Computed values

formula; symmetry; functional; remark; E_form [eV/atom]
BaBiCa2P; P4mm; PET-MAD-S 1.6 (machine-learned potential); -; -1.18
CdSeSn2Te2; C2; hybrid DFT (HSE06); doubtful: it includes the strain energy of another functional's geometry; -0.34